First-principles data

Task: estimate the r²SCAN result for Rb2TiF6 (P63mc).
Answer: theoretical smallest valence-to-conduction band separation at the same k-point 5.59 eV

Task: estimate the r²SCAN result for AlGeF₇ (Imma, #74).
Answer: density 3.40 g/cm3, energy above the lowest-energy combination of other phases -2 meV/atom and cohesive energy per atom 4.64 eV atom⁻¹

Q: What does r²SCAN give for TaS2 (P63/mmc)?
A: The lowest principal plasma energy is 0.92 eV, the integrated solar absorptance A_sol of an optically flat surface is 72 % and the luminous transmittance in daylight (200 nm film) is 3 %.

Task: estimate the r2SCAN+rVV10 result for Lu3SbO6 (R3).
Answer: formation enthalpy -3.17 eV atom⁻¹

Q: What does r2SCAN+rVV10 give for Cr₂SeCl₂ (P3̄m1, #164)?
A: The volume per atom is 20.4 A^3/atom.

Q: What does r²SCAN give for lithium aluminum telluride (Pna2₁, #33)?
A: The density is 3.95 g/cm3, the energy above the lowest-energy combination of other phases is -54 meV/atom and the cohesive energy per atom is 3.28 eV atom⁻¹.

Q: What does r2SCAN+rVV10 give for lead diselenide (I4/mcm, #140)?
A: The volume per atom is 26.8 A^3/atom.

Q: What does r²SCAN give for beta-copper gallium oxide?
A: The magnetic moment per atom is 0.00 μB/atom.

Task: estimate the Boltzmann equation in r2SCAN result for Li₂Zn₃Mo₄N₈ (P3̄m1, #164) (temperature: 300).
Answer: directionally averaged lattice thermal conductivity κL at 300 K from the r2SCAN phonon BTE 12.55 W m-1 K-1, lattice thermal conductivity along the least conductive direction at 300 K (r2SCAN) 1.68 W m-1 K-1, κph anisotropy (most conductive over least conductive direction) at T = 300 K in r2SCAN 10.7, mean relative phonon linewidth at 300 K (r2SCAN) 1.3 % and Wigner coherence term as a fraction of the total lattice thermal conductivity at 300 K (r2SCAN, Boltzmann transport) 3 %

Q: What does HSE give for (HF)₄(ClF) (P1, #1)?
A: The theoretical energy band gap is 4.47 eV.

Task: estimate the r²SCAN result for Sr8H8I5Br3 (Pm).
Answer: density 4.33 g/cm3, energy above the lowest-energy combination of other phases 9 meV/atom and cohesive energy per atom 3.26 eV atom⁻¹

Task: estimate the HSE result for KSbBr₂F₂ (P2/c, #13).
Answer: theoretical smallest valence-to-conduction band separation at the same k-point 4.26 eV

Task: estimate the r2SCAN+rVV10 result for SrAs (P6̄2m, #189) (remark: without LO-TO splitting).
Answer: highest phonon wavenumber at q = 0 (without LO–TO splitting) 238 cm-1

Task: estimate the HSE result for 3C-SiC (F-43m).
Answer: formation enthalpy -0.28 eV atom⁻¹
Measurements on it find a formation enthalpy of -65.3 kJ/mol (cubic, beta, 298.15 K).

Q: What does r2SCAN+D3 give for KLi₂NbS₄ (I4̄2m, #121)?
A: The magnetic moment per atom is 0.00 μB/atom.

Task: estimate the HSE result for Ba₂NCl (R3̄m, #166).
Answer: theoretical energy band gap 1.94 eV